1. amorphous SiBCN containing 8 atomic percent hydrogen (modeled as Si28B24N54C8H10), reaction Si-C + H2O → Si-OH + H-C of one molecule with one Si-C bond, at one 2.01 Å bond picked as typical, with the attacked Si bonded to 2 N and 2 C, and the leaving C to 4 Si at angles of 91°, 115° and 117° to the bond, in the product: r²SCAN+rVV10 (remark: the glass is a bond-switching model; other bonds change too) distance between the attacked Si and the leaving C 3.19 Å, separation between the Si under attack and the incoming molecule's O 1.67 Å, interatomic distance between the reacting molecule's O and the migrating H 2.08 Å, C(leaving)–H(transferred) distance 1.09 Å
2. gas-phase ion-pair formation e⁻ + CuCp(NH3) → Cu(NH3)⁺ + Cp⁻ + e⁻: PBE0-D3(BJ)//ωB97X-D3(BJ) (remark: not checked against measurements) thermodynamic threshold energy at 0 K 7.22 eV
3. H loss from Si3H8* to form SiH3SiHSiH3* and H* on the Si-terminated (111) facet of C54-type TiSi2 already bearing 10.3 Cl adatoms per nm², 1.36 nm² cell: RPBE//rev-vdW-DF2 (remark: the layer has a lower arrangement that the search missed; the surface itself rearranges; counts from the reactant's rearranged layer; the top may be too high, as its layer is in a higher form than the reactant's; may include a further rebuilding of the surface; the clean surface was searched harder than the layer; it binds differently on the clean surface; the clean surface's value is doubtful) difference in gas-referenced transition-state energy between the covered and clean surfaces (covered − clean) 2.91 eV
4. 6R-CaGe2 (space group R-3m), r2SCAN structure: PBEsol + Boltzmann transport with a constant relaxation time (remark: the same calculation in r2SCAN missed its lab check on Hall coefficients for a constant mean free path; the mean Hall coefficient's sign depends on the scattering that is assumed) ordinary low-field Hall coefficient RH for B ∥ a at 295 K (negative for electrons) 21.7 ×10⁻¹⁰ m³/C, RH (ordinary, B → 0, B ∥ c, T = 295 K, negative if electron-like) -15.4 ×10⁻¹⁰ m³/C, orientation-averaged normal Hall coefficient at 295 K (low field, negative for n-type conduction) 9.32 ×10⁻¹⁰ m³/C
5. gaseous In(NMe2), name: (dimethylamido)indium: binary-encounter-Bethe (BEB) theory on Hartree-Fock orbitals with an ωB97M-V threshold (remark: not checked against measurements) maximum total ionisation cross section by electron impact 12.9 Å², energy of the electron-impact ionisation cross-section maximum 71 eV
6. H interstitial in amorphous In-Ga-Zn-O (In:Ga:Zn = 3:1:2), mean over sites: HISS + transition-state theory with r²SCAN prefactors (remark: a learned potential made the glass; not checked against measurements) log10(rate/s⁻¹) at T = 100 °C, Grotthuss-type proton hop from O to O with the lowest barrier, charge +1 3.9, log10(rate/s⁻¹) at T = 250 °C, Grotthuss-type proton hop from O to O with the lowest barrier, charge +1 6.5, log10(rate/s⁻¹) at T = 400 °C, Grotthuss-type proton hop from O to O with the lowest barrier, charge +1 7.9
7. dissociative electron attachment to gas-phase TaOBr yielding O⁻ and TaBr: ωB97M-V//ωB97X-D3(BJ) (remark: not checked against measurements; a ground state's spin is unsure) thermodynamic threshold energy at 0 K 6.26 eV
8. N at the Σ13 (431)[-111] symmetric tilt grain boundary in bcc Mo, one solute atom per 1.01 nm²: RPBE (remark: only its sign in r2SCAN was checked against measurements) change in Griffith work of interfacial separation per solute atom (Rice-Wang, negative if embrittling), solute at the energetically preferred site on either fracture surface -1.06 eV
9. wet-etch step in which HF2⁻(aq) breaks the Si-Si bond of Si(GeH3)(SiH3)(OH)-SiH3 (cluster model of SiGe), 3 further explicit waters, etchant at 1 mol/L, associative path: LC-ωPBE-D3(BJ)/SMD//B3LYP-D4 (remark: this method missed its lab check) complexation free energy at 25 °C (reactant complex minus separated reactants) 22.0 kJ mol⁻¹, free energy of TS1 with respect to the isolated reactants at 25 °C (Si–F formation with 2 H transfers) 61.6 kJ mol⁻¹, relative free energy ΔG of the adduct IM1 at 25 °C (separated reactants taken as zero) 52.7 kJ mol⁻¹, ΔG of the second intermediate vs. separated reactants (bond broken, new group bound to the center, 25 °C) 82.0 kJ mol⁻¹, ΔG‡ of TS3 (step with 2 H transfers) with respect to the separated reactants at 25 °C 85.3 kJ mol⁻¹, ΔGPC relative to isolated reactants (T = 25 °C) -71.5 kJ mol⁻¹
10. polar orthorhombic (Pca21) Hf0.5Zr0.5O2 with Sc on 6.25% of the cation sites and compensating vacancies on 1.56% of the O sites, (001) film at +2% biaxial strain, one quasi-random Hf15Zr15Sc2O63 cell, uniform polarization reversal with the polar and spacer layers swapping roles: HSE06 on r²SCAN+rVV10 geometries calculated bandgap energy (at the transition state) 5.13 eV
11. the gas-phase dissociative electron attachment e⁻ + AuCl(PH3) → Au(PH3)⁻ + Cl: CCSD(T)//ωB97X-D3(BJ) (remark: not checked against measurements) thermodynamic threshold energy at 0 K 2.81 eV
12. atomic O on acac-precovered Rh(111) (1.3 acac/nm²), 1.57 nm² cell, acac: acetylacetonate: optB88-vdW//rev-vdW-DF2 (remark: the same calculation in rev-vdW-DF2 missed its lab check on clean surfaces) E_form using H2O gas and H2 gas as references 0.15 eV